Calculated properties

rev-vdW-DF2 predicts that the band of the Ga-O stretch of OH bonded to Ga (one mode per cell) at the reacting site before the step O-Si(SiCl3)Cl2* + H2O → O-Si(SiCl3)Cl(OH)* + HCl (earlier: Si2Cl6 binds at O-H and loses Cl as HCl; SiCl3 = trichlorosilyl) on amorphous InGaZnO4 with a surface OH density of 6.9 nm⁻² (cell area 1.2 nm²) (remark: one small patch, and a learned potential made the glass) has a mean length of the stretching bonds of 1.838 Å.
optB88-vdW//rev-vdW-DF2 predicts that the reaction Ni(tmeda)Cl2* → Ni(tmeda)Cl* + Cl* on Ni/Si-terminated NiSi(111) precovered with 5.2 CH3 per nm² (1.54 nm² cell, tmeda: tetramethylethylenediamine) (remark: the same calculation in rev-vdW-DF2 missed its lab check on clean surfaces' barriers; DFT didn't follow the whole path) has an activation barrier from the adsorbed reactant of 0.99 eV and an energy of the transition state relative to the gas-phase reactant of 0.17 eV.
ωB97M-V//ωB97X-D3(BJ) gives the abstraction reaction RuCl2(CO)3 + CH3 → RuCl(CO)3 + CH3Cl in the gas phase (remark: this method missed its lab check on transition metals' reaction enthalpies) a reaction enthalpy at 298 K of -70.6 kJ/mol, a Gibbs energy of reaction at 100 °C and 1 bar of -75.1 kJ/mol, a Gibbs energy of reaction at 200 °C and 1 bar of -75.9 kJ/mol, a Gibbs energy of reaction at 300 °C and 1 bar of -76.4 kJ/mol and a Gibbs energy of reaction at 400 °C and 1 bar of -76.8 kJ/mol.
HSE06 hybrid DFT predicts that interstitial Ir in 4H-SiC [P63mc] (4H polytype, charge 0, spin 1/2, about C1 symmetry, nucleus: Si with 4 C at 1.77 to 1.89 Å, 1.77 Å from the atom with the most spin) has a net spin on the atom (in its Voronoi cell) of 0.029 electrons, a net s spin on the atom (in its PAW sphere) of 0.002 electrons, a net p spin on the atom (in its PAW sphere) of 0.003 electrons and a net d spin on the atom (in its PAW sphere) of 0.010 electrons.
r2SCAN+rVV10 gives the band of the bend of CH bonded to two C and Ru (mixed with the skeletal bend at Ru bonded to 10 C; skeletal bend at CH bonded to two C and two Ru; the 6th highest in wavenumber of 6 such; one mode per cell) at the reacting site after the step RuCp2 → C10H9Ru* + H* (RuCp2 dissociates at a C-H bond of a ring) on clean Ru(0001) surface (cell area 1.0 nm²) (remark: not checked against measurements; the product may have lower forms) an infrared intensity (per cell, field normal to the surface) of 0.1 km/mol.
r2SCAN meta-GGA predicts that a Zn atom (bonded to 4 O; 3.51 Å from the defect) at interstitial H (charge -1; as a hydroxyl; nearest metals Zn at 2.4 Å, Zn at 2.5 Å, Zn at 2.8 Å, Zn at 2.8 Å and Zn at 2.8 Å) in amorphous indium zinc oxide with an atomic In:Zn ratio of 1:1 (remark: not checked against measurements; a learned potential made the glass; it may ionize in a larger cell; metals trap two of the electrons, and in HSE06 such forms are almost never as stable as charge +1; without the cell's charged background, about 0.2 eV higher per unit of positive charge; with the core hole its sign may differ) has an initial-state Zn 1s binding-energy shift (relative to its element's mean in the defect-free film) of 0.41 eV and an initial-state Zn 1s binding-energy shift (relative to the same atom without the defect) of 0.06 eV.
PBEsol on HSE06 geometries predicts that an O vacancy with added 2 H (charge 0; 0.2 Å into the Si from the interface; nearest its centre are Si at 1.0 Å, H at 1.4 Å and O at 1.4 Å) in a stack of Al2O3/Si(001) interface (remark: atoms' shifts narrowly missed their lab check; one small model of the interface; includes a wider rearrangement of the stack) has an initial-state Si 2p binding-energy shift caused by the defect (one atom 5.2 Å from the defect's centre) of 0.10 eV.
HISS gives a regular Ge-Ge bond near the Ge(001)/GeO2 interface (nitrided GeO2) (1.1 Å into the Ge from interface 2, at a site bonded to 3 Ge + 1 N) (remark: one site in one model; a metastable level in HSE06; its rebonding leaves an atom further out short of a bond; the same calculation in HSE06 missed its lab check) a transition level above valence band of Ge (+2/+1) of 0.20 eV.
G0W0@ωB97X-D3(BJ)//ωB97X-D3(BJ) gives gaseous Co(CO)2(NO)(PH3) (name: dicarbonyl(nitrosyl)(phosphine)cobalt) (remark: not checked against measurements; spin-contaminated) a binding energy of occupied level 13 (counted from the highest, with levels of like energy grouped) of 14.9 eV, a binding energy of occupied level 14 (counted from the highest, with levels of like energy grouped) of 15.8 eV, a binding energy of occupied level 15 (counted from the highest, with levels of like energy grouped) of 15.8 eV, a binding energy of occupied level 16 (counted from the highest, with levels of like energy grouped) of 16.1 eV, a binding energy of occupied level 17 (counted from the highest, with levels of like energy grouped) of 16.4 eV and a binding energy of occupied level 18 (counted from the highest, with levels of like energy grouped) of 17.0 eV.
LAK ΔSCF on r2SCAN geometries predicts that an O atom (neighbours Zn at 2.06 Å (which has 4 O), In at 2.14 Å (6 O), In at 2.28 Å (6 O), In at 2.28 Å (6 O); 2.49 Å from the defect) at interstitial H (charge -1; as H on metal; nearest metals Zn at 1.7 Å, In at 1.9 Å, In at 2.7 Å, In at 3.1 Å and In at 3.2 Å) in amorphous indium zinc oxide with an atomic In:Zn ratio of 2:1 (remark: not checked against measurements; a learned potential made the glass; usually not the lowest form at this charge; without the cell's charged background, about 0.2 eV higher per unit of positive charge) has a core-level O 1s binding-energy shift (relative to its element's mean in the defect-free film) of -0.73 eV.
optB88-vdW//rev-vdW-DF2 gives MoO2Cl2 adsorbed on Mo(321) precovered with 7.2 Cl per nm² (1.11 nm² cell) (remark: a rough estimate, and no saddle) an energy to press the molecule through the layer, relative to the gas of 0.03 eV.
r2SCAN+rVV10 on rescaled r2SCAN geometries gives N at a vacancy trap on the Al sublattice of hexagonal AlTi2C [P6_3/mmc, No. 194] (N coordinated by 2 Al and 2 Ti, vacancy formation energy included, N referenced to N2 gas and removed Al to elemental Al) (remark: not checked against measurements) a solution energy (without zero-point energy) of 1.44 eV and a solution energy (with zero-point energy from r2SCAN) of 1.44 eV.